Computed values

With r2SCAN, we obtain for monoclinic Ti2NbPd8 [C2/m, #12] a shortest Ti–Pd distance of 2.60 Å and a shortest Nb–Pd distance of 2.73 Å.

Calculations on C6H10N3O11P2Tb [C2/c] with r²SCAN+rVV10 yield a shortest O–H distance of 0.98 Å, a shortest C–H distance of 1.09 Å, a shortest O–N distance of 1.23 Å, a shortest C–O distance of 1.24 Å, a shortest C–N distance of 1.33 Å and a shortest P–O distance of 1.50 Å.

Calculations on trigonal RbUV2O8 [P-3m1, #164] with r²SCAN+U yield a shortest V–O distance of 1.61 Å, a shortest U–O distance of 2.14 Å and a shortest Rb–O distance of 3.10 Å.

Calculations on monoclinic La2EuB10O19 [C2, #5] with r2SCAN yield a shortest B–O distance of 1.35 Å, a shortest La–O distance of 2.32 Å and a shortest Eu–O distance of 2.42 Å.

With r2SCAN, we obtain for hexagonal HfIrGe [P-62m, #189] a shortest Ir–Ge distance of 2.58 Å and a shortest Hf–Ir distance of 2.75 Å.

Calculations on trigonal KCdAsF6 [P312, #149] with r2SCAN yield a shortest As–F distance of 2.06 Å, a shortest Cd–F distance of 2.24 Å and a shortest K–F distance of 2.68 Å.

Calculations on struvite-type TlMgPO4·6H2O with r²SCAN+rVV10 yield a shortest H–O distance of 0.98 Å, a shortest P–O distance of 1.53 Å, a shortest Mg–O distance of 2.05 Å and a shortest Tl–O distance of 2.87 Å.

With r2SCAN, we obtain for cubic HfRhSn [F-43m, #216] a shortest Hf–Rh distance of 2.73 Å and a shortest Rh–Sn distance of 2.73 Å.

Calculations on Zr6In2N [Fm-3m] with r2SCAN yield a shortest Zr–N distance of 2.27 Å and a shortest Zr–In distance of 3.18 Å.

Calculations on Y6AmO12 [R-3] with r2SCAN yield a shortest Am–O distance of 2.07 Å and a shortest Y–O distance of 2.21 Å.

With r2SCAN, we obtain for Pd12GaBi3 [P4/mmm] a shortest Pd–Ga distance of 2.73 Å, a Pd–Pd nearest-neighbor distance of 2.73 Å and a shortest Pd–Bi distance of 2.86 Å.

Calculations on RhIr5B4 [C2/m] with r2SCAN yield a shortest Ir–B distance of 2.05 Å and a shortest Rh–B distance of 2.23 Å.

With r²SCAN+rVV10, we obtain for monoclinic Cs2CeI4Cl2 [C2/m, #12] a shortest Ce–Cl distance of 2.59 Å, a shortest Ce–I distance of 3.03 Å and a shortest Cs–Cl distance of 3.51 Å.

Calculations on hexagonal Ti4AuAsN2 [P-6m2, #187] with r2SCAN yield a shortest Ti–N distance of 2.09 Å, a shortest Ti–As distance of 2.58 Å and a shortest Ti–Au distance of 2.84 Å.

Calculations on monoclinic Y2AuGe2 [C2/m, #12] with r2SCAN yield a shortest Au–Ge distance of 2.59 Å, a Ge–Ge nearest-neighbor distance of 2.59 Å and a shortest Y–Ge distance of 2.98 Å.

Calculations on tetragonal MgPd [P4/mmm, #123] with r2SCAN yield a shortest Mg–Pd distance of 2.73 Å.